crystal	symmetry	system	theory	result
Pb4Cd2O4BrCl3	P1	+1.5% biaxial strain in the (010) plane, other dimensions held	r2SCAN+rVV10	mean nearest-neighbour distance 2.378 Å; shortest O–X distance (X in the first shell) 2.171 Å; longest center-to-vertex distance in the O coordination polyhedron 2.360 Å
trigonal O$_{4}$SiSn	P321, no. 150	-	GGA-PBEsol	enthalpy of formation -2.09 eV atom⁻¹